Computed values

DFT (PBE) gives CuNaO (space group I4/mmm) (+3% uniaxial strain along [100]) a total energy per atom referenced to zero strain of 2.507 meV atom⁻¹ and a uniaxial stress (tension positive) of 1.780 GPa.